Computed values

Within r²SCAN+rVV10, SrInI in P-3m1, no. 164 is found to have a plasma frequency spread Δω_p (max − min) of 1.89 eV.
Within r²SCAN+rVV10, Nd2SbTe3 in P42/nmc, no. 137 is found to have a plasma frequency spread Δω_p (max − min) of 5.36 eV.